DFT results

- rhombohedral Ga$_{2}$Al$_{2}$BSb$_{5}$ (R3m, rhombohedral): PBEsol formation energy 0.09 eV atom⁻¹
- trigonal ordered GaSe$_{0.75}$S$_{0.25}$ (P3m1, trigonal): LDA (remark: doubtful: it includes the strain energy of another functional's geometry) formation energy -0.58 eV atom⁻¹
- Sn2BiSbTe5 (P1), P1 order with 33% unlike pairs: PBEsol formation energy -0.18 eV atom⁻¹
- tetragonal La$_{2}$Pt$_{2}$Pd$_{4}$B (I4/mmm, tetragonal): OFR2 (remark: doubtful: it includes the strain energy of another functional's geometry) formation energy -0.83 eV atom⁻¹